DFT results

Compound	System	Theory	Remark	Result
reaction of H3PO4 with Zr(OH)3–OZr(OH)3 (model compound for ZrO2) that cleaves the Zr–O linkage in aqueous solution	no added explicit water, 1 mol L⁻¹ etchant, pathway initiated by coordination of the incoming group at the metal	ωB97M-V/C-PCM//B3LYP-D4	this method missed its lab check; in ωB97M-V/SMD it lies below a neighboring minimum, so is no barrier from that side; includes the metal's uptake of water; the metal may hold too few waters; forms with a further bridge, which can be much lower, were left out	ΔG‡(TS1) vs. separated reactants (Zr–O formation, 25 °C) -14.8 kJ mol⁻¹; Gibbs free energy of the second transition state (H transfer) relative to the separated reactants at 25 °C -16.8 kJ mol⁻¹
the aqueous cleavage of the Sc-O bond of Sc(OH)F(H2O)-OSc(OH)2(H2O) (a cluster model of Sc2O3) by F⁻	3 further explicit waters, etchant at 1 mol/L, a path on which the metal first binds the new group	ωB97M-V/C-PCM//B3LYP-D4	this method missed its lab check; includes the metal's uptake of water; the metal may hold too few waters; forms with a further bridge, which can be much lower, were left out	ΔG‡(TS1) vs. separated reactants (Sc–F formation, 25 °C) -70.8 kJ mol⁻¹; Gibbs energy at 25 °C of the second transition state, where the scandium–oxygen bond breaks, referenced to infinitely separated reactants -86.2 kJ mol⁻¹
H2PO4⁻-induced cleavage of the Sn-O bond in the Sn(CH3)(OH)2-OSn(OH)2CH3 cluster model of a tin-oxo resist, in aqueous solution	3 added explicit waters, c(etchant) = 1 mol/L, via initial addition of the new group to the metal	ωB97M-V/C-PCM//B3LYP-D4	this method missed its lab check; includes the metal's uptake of water; the metal may hold too few waters; forms with a further bridge, which can be much lower, were left out	ΔG‡(TS1) vs. separated reactants (Sn–O formation, 25 °C) -18.5 kJ mol⁻¹; free energy of intermediate 2, with the bond unbroken and a new non-aqua ligand on the metal centre, relative to the isolated reactants at 25 °C -51.1 kJ mol⁻¹; Gibbs energy ΔG of the post-reactive complex relative to the reactants at infinite separation (25 °C) -34.6 kJ mol⁻¹
the aqueous cleavage of the Hf-O bond of HfF3-OSi(OH)3 (a cluster model of a silicate of Hf) by H3PO4	3 further explicit waters, etchant at 1 mol/L, a path on which the metal first binds the new group	LC-ωPBE-D3(BJ)/SMD//B3LYP-D4	this method missed its lab check; includes the metal's uptake of water; the metal may hold too few waters; forms with a further bridge, which can be much lower, were left out	ΔG‡(TS1) vs. separated reactants (Hf–O formation, 25 °C) -46.0 kJ mol⁻¹; Gibbs free energy at 25 °C of intermediate Int1 (after the metal binds a new ligand other than water, before bond cleavage) referenced to the infinitely separated reactants -56.0 kJ mol⁻¹
the aqueous cleavage of the Si-Br bond of Si(SiH3)3-Br (a cluster model of silicon after a halogen's etch) by HF2⁻	1 further explicit water, etchant at 1 mol/L, associative path	ωB97M-V/C-PCM//B3LYP-D4	this method missed its lab check; no saddle was found, so a constrained structure stands in for it; in ωB97M-V/SMD it lies below a neighboring minimum, so is no barrier from that side; with so few waters the separated reactants lie too high, so the etchant seems too reactive	ΔG‡(TS1) vs. separated reactants (Si–F formation, 25 °C) 31.7 kJ mol⁻¹
the aqueous cleavage of the Si-C bond of SiF3-CH2NH2 (a cluster model of a low-k film, as made or after a plasma) by HF2⁻	3 further explicit waters, etchant at 1 mol/L, associative path	r²SCAN-D4/SMD//B3LYP-D4	this method missed its lab check; no saddle was found, so a constrained structure stands in for it	ΔG‡(TS1) vs. separated reactants (Si–F formation, 25 °C) 3.6 kJ mol⁻¹
aqueous, acetic acid-promoted hydrolysis of the Si–N linkage of the silicon nitride cluster Si(NH2)3–N(SiH3)2	3 additional explicit H₂O, etchant at 1 mol L⁻¹, associative reaction path	ωB97M-V/C-PCM//B3LYP-D4	this method missed its lab check; no saddle was found, so a constrained structure stands in for it	ΔG‡(TS1) vs. separated reactants (Si–O formation, 25 °C) 40.4 kJ mol⁻¹
the aqueous oxidation of the Si-Si bond of SiF3-SiH3 (a cluster model of silicon) by H2O2 with F⁻	3 further explicit waters, etchant at 1 mol/L, its parts already together, multistep oxidation	ωB97M-V/SMD//B3LYP-D4	this method missed its lab check; no saddle was found, so a constrained structure stands in for it	ΔG‡(TS1) vs. separated reactants (Si–F formation, 25 °C) 26.6 kJ mol⁻¹
aqueous Al–P oxidation reaction between Br2 and the AlCl2(H2O)–PH2 molecular cluster model of AlP	3 additional explicit water molecules, 1 M etchant, stepwise oxidation	ωB97M-V/SMD//B3LYP-D4	this method missed its lab check; no saddle was found, so a constrained structure stands in for it; includes the metal's uptake of water; the metal may hold too few waters	first transition-state Gibbs energy relative to separated reactants for P–Br formation and Br–Br dissociation at 25 °C 1.3 kJ mol⁻¹
the aqueous cleavage of the Ge-Ge bond of GeH(GeH3)2-GeH3 (a cluster model of germanium) by HF with H3O⁺	3 further explicit waters, etchant at 1 mol/L, its parts already together, dissociative path	LC-ωPBE-D3(BJ)/SMD//B3LYP-D4	this method missed its lab check	Gibbs energy of the first transition state relative to the separated reactants (Ge-Ge breaks and 2 H transfers, 25 °C) 175.2 kJ/mol; intermediate-state free energy ΔG measured from the separate reactants at 25 °C (bond ruptured, nothing bound in its place) 131.4 kJ mol⁻¹; Gibbs energy ΔG of the post-reactive complex relative to the reactants at infinite separation (25 °C) 37.6 kJ mol⁻¹
the aqueous cleavage of the Si-C bond of Si(OH)3-CH3 (a cluster model of a low-k organosilicate) by acid hydrolysis with H3O⁺	no further explicit waters, etchant at 1 mol/L, direct path with no adduct	ωB97M-V/SMD//B3LYP-D4	this method missed its lab check; with so few waters the separated reactants lie too high, so the etchant seems too reactive	TS1 Gibbs energy minus the sum of the isolated reactant Gibbs energies (H transfer, T = 25 °C) 123.2 kJ mol⁻¹; ΔG of the pre-cleavage intermediate measured from the separated reactants at 25 °C 100.7 kJ mol⁻¹; Gibbs energy of the second transition state relative to the separated reactants (Si-O forms and Si-C breaks, 25 °C) 114.6 kJ/mol; Gibbs energy ΔG of the post-reactive complex relative to the reactants at infinite separation (25 °C) -39.0 kJ mol⁻¹
the aqueous oxidation of the Si-Ge bond of Si(OH)2F-GeH3 (a cluster model of SiGe) by H2O2	3 further explicit waters, etchant at 1 mol/L, multistep oxidation	ωB97M-V/C-PCM//B3LYP-D4	this method missed its lab check; in ωB97M-V/SMD it lies below a neighboring minimum, so is no barrier from that side	activation free energy ΔG‡ from the isolated reactants to TS1 at 25 °C (H transfer with formation of the Si-O bond) 48.8 kJ mol⁻¹
the aqueous cleavage of the In-P bond of In(OH)2(H2O)-PH2 (a cluster model of InP) by water	no further explicit waters, etchant at 1 mol/L, hydrolysis	ωB97M-V/SMD//B3LYP-D4	this method missed its lab check; includes the metal's uptake of water; the metal may hold too few waters	ΔG(TS1) relative to reactants at infinite separation, 2 H transfers, 25 °C 109.8 kJ mol⁻¹; G(intermediate) − G(separated reactants) at 25 °C (bond intact, no new metal-bound group other than water) 40.4 kJ mol⁻¹; Gibbs energy at 25 °C of the second transition state, where the indium–phosphorus bond breaks, referenced to infinitely separated reactants 49.5 kJ mol⁻¹
Si-Si oxidation by ClO⁻(aq) at Si(OH)F-Si (edge of H-passivated Si10 cage, Si(100) cluster model)	3 additional explicit water molecules, 1 M etchant, stepwise oxidation	ωB97M-V/C-PCM//B3LYP-D4	this method missed its lab check; no saddle was found, so a constrained structure stands in for it	ΔG‡(TS1) vs. separated reactants (Si–O formation, 25 °C) 22.8 kJ mol⁻¹
Si-Si scission by OH⁻(aq) (Si model cluster: Si(SiH3)F2-SiH3)	etchant at 1 mol/L, no additional explicit waters, associative path	r²SCAN-D4/SMD//B3LYP-D4	this method missed its lab check; no saddle was found, so a constrained structure stands in for it; with so few waters the separated reactants lie too high, so the etchant seems too reactive	ΔG‡(TS1) vs. separated reactants (Si–O formation, 25 °C) 16.1 kJ mol⁻¹
F⁻-induced Si–Si bond scission in the silicon model cluster Si(SiH3)F2–SiH3 in water	etchant at 1 mol/L, no additional explicit waters, associative path	PBE0-D3(BJ)/SMD//B3LYP-D4	this method missed its lab check; no saddle was found, so a constrained structure stands in for it; with so few waters the separated reactants lie too high, so the etchant seems too reactive	ΔG‡(TS1) vs. separated reactants (Si–F formation, 25 °C) 19.7 kJ mol⁻¹; G(TS2) − G(separated reactants) for the Si–Si bond-breaking step at 25 °C -13.5 kJ mol⁻¹